Simulation summary

## tetragonal MoW2Nb2 [I4/mmm], +1.5% biaxial strain parallel to (001)
DFT (LDA) results
strain along the (001) plane normal: -1.065 %

## tetragonal CrNb2Hf2N5 [I4/mmm], +1.2% biaxial strain parallel to (001)
DFT-PBEsol results
strain along the (001) plane normal: -0.648 %